TiVMoSnS$_8$ in No. 10 by mTASK => density of states within about 0.4 eV of the Fermi level 0.307 states/eV per atom, spin polarisation near the Fermi level 86.29 %, largest spin moment on one atom 1.764 μB